| formula | symmetry | system | functional | remark | result |
|---|---|---|---|---|---|
| amorphous form of InGaZnO₄ | - | O atom (bonded to 2 In and 2 Zn; 3.49 Å from the defect) at interstitial H (charge -1; as a hydroxyl; nearest metals Zn at 2.4 Å, Ga at 2.6 Å, In at 2.6 Å, In at 2.9 Å and Zn at 3.2 Å) | LAK on r2SCAN geometries | such values missed their lab check; a learned potential made the glass; it may ionize in a larger cell; metals trap two of the electrons, and in HSE06 such forms are almost never as stable as charge +1; includes a lasting rearrangement of the glass | ¹⁷O quadrupolar coupling constant C_Q 0.79 MHz |
| Si₃₀C₁₀O₅₅H₃₀ model of organosilicate glass (SiCOH) with a methyl-to-silicon ratio of 1:3 | - | reaction Si-CH3 + H2 → Si-H + CH4 of one molecule with one Si-CH3 bond, at one 1.83 Å bond picked for a low product, with the attacked Si bonded to 3 O and 1 C, and the leaving C to 3 H and 1 Si at angles of 110°, 111° and 112° to the bond | r2SCAN on r2SCAN+rVV10 geometries | the same calculation in r2SCAN+rVV10 missed its lab check on reaction energies; the glass is a bond-switching model | E_products − E_reactants (free molecule and empty glass as reactants, byproduct removed to the gas phase) -0.31 eV |
| the gas-phase dissociative electron attachment e⁻ + Hf(NMe2)2(OH) → Hf(NMe2)2 + OH⁻ | - | - | ωB97M-V//ωB97X-D3(BJ) | not checked against measurements | thermochemical reaction threshold ΔE(0 K) 3.65 eV |
| amorphous form of Ga₂O₃ | - | O atom (neighbours Ga at 1.87 Å (which has 4 O), Ga at 1.94 Å (4 O), Ga at 2.22 Å (6 O); H at 1.86 Å; 1.86 Å from the defect) with the most spin in its sphere at interstitial H (charge 0; as H on metal; nearest metals Ga at 1.8 Å, Ga at 2.3 Å, Ga at 2.7 Å, Ga at 3.0 Å and Ga at 3.0 Å) | r2SCAN | a learned potential made the glass; this form is never the stable one in HSE06 | ¹⁷O Fermi contact term -101 MHz; ¹⁷O hyperfine tensor eigenvalue closest to zero -39.0 MHz; intermediate-magnitude ¹⁷O A-tensor principal component -41.0 MHz; principal ¹⁷O hyperfine coupling constant of largest magnitude -223 MHz |
| Nb | Im-3m | C interstitial migration, under 1 bar each of CH4 and H2, as if the solution stayed dilute and no compound formed | PBEsol + harmonic transition-state theory on rescaled r2SCAN geometries and vibrations | the same calculation in r2SCAN missed its lab check on diffusivities; beyond the dilute limit, so only a formal value | log10 permeability in atoms/(m·s) at 100 °C 7.5; log10 permeability in atoms/(m·s) at 400 °C 16.6; log10 permeability in atoms/(m·s) at 800 °C 21.0 |
| bare TiN(100) | - | reaction Ru(tmm)(CO)3 → Ru(tmm)(CO)2* + CO* (Ru(tmm)(CO)3 = tricarbonyl(trimethylenemethane)ruthenium) at a full inhibitor layer of 1-hexyne (bound by BuCCH → C6H9* + ½ H2; 5.6 per nm²), less one molecule per cell,, 1.78 nm² cell, gas at 10 Pa | transition-state theory on rev-vdW-DF2//r2SCAN+rVV10 | not checked against measurements; a higher saddle may lie on the way; no saddle was found; the products lie above the transition state; with estimated vibrations | log10 of the site-normalized forward reaction rate in s⁻¹ at 250 °C, treating the reaction as irreversible -2.8 |
| gas-phase dissociative ionization e⁻ + GeH2(NMe3) → GeH2 + NMe3⁺ + 2 e⁻ | - | - | r2SCAN-D4//ωB97X-D3(BJ) | not checked against measurements | thermochemical reaction threshold ΔE(0 K) 8.75 eV |
| gas-phase dissociative ionization e⁻ + guan → CH3CHNC(N(CH3)2)NCH(CH3)2⁺ + CH3 + 2 e⁻ | - | parent molecule: the neutral radical of the N,N'-diisopropyl-2-dimethylamidoguanidinato ligand | r2SCAN-D4//ωB97X-D3(BJ) | not checked against measurements | thermochemical reaction threshold ΔE(0 K) 7.90 eV |
| In-Ga-Zn oxide (amorphous, 2:1:2 metal atomic ratio) | - | In atom (neighbours O at 2.10, 2.13, 2.13, 2.14 and 2.15 Å; nearest metal Zn at 2.97 Å), defect-free, quenched sample 3 | LAK ΔSCF on r2SCAN geometries | not checked against measurements; a learned potential made the glass | In 3d XPS binding energy shift vs. the mean over In atoms in the defect-free film -0.25 eV |
| β-Si₃N₄ | - | C_Si-Hᵢ complex, charge -1 | r2SCAN | such values missed their lab check | N 1s XPS binding energy shift from the pristine host (initial-state approximation, one atom 4.3 Å away from the defect center) -0.74 eV; mean initial-state N 1s binding energy shift of 2 atoms at 5.2 Å from the defect centre, relative to the pristine crystal -0.77 eV; N 1s XPS binding energy shift from the pristine host (initial-state approximation, one atom 5.5 Å away from the defect center) -0.89 eV |
| cyclo[CH₂CHCHCHCHCHCHCH]* → cyclo[CCHCH₂CHCHCHCHCH]* + H* on Cu(111) | - | - | optB88-vdW//rev-vdW-DF2 | the same calculation in rev-vdW-DF2 missed its lab check | transition-state energy relative to the adsorbed reactant 1.59 eV |
| pyridine adsorbed on hydroxylated wurtzite ZnO(0001), with 5.6 bridging OH per nm² | - | coverage 0.92 per nm², intact | r2SCAN+rVV10 | the slab has an unscreened polarization field; a bond of the surface opens | shortest N-Zn bond length between adsorbate and surface 2.12 angstrom |